DFT results

compound, system, functional, remark, shortest bond from adsorbate N to surface Ru [Å]
N atom adsorbed on the clean Ru(0001) surface, areal density of adsorbates: 0.99 nm⁻², vdW-DF2, -, 1.96
SiMe2(NMe2)2 adsorbed on bare RuO2(110), "non-dissociative adsorption, θ = 0.85 nm⁻²", rev-vdW-DF2, "at best metastable, as a reacted form is lower in r2SCAN+rVV10", 2.34